DFT results

Compound, Space group, Theory, Remark, Enthalpy of mixing ΔH_mix from the F-43m end members SiC and SiGe [meV atom⁻¹]
Si2GeC, P-4m2, GFN1-xTB (tight binding), doubtful: the cell and its end members may not have kept one structure, 196.1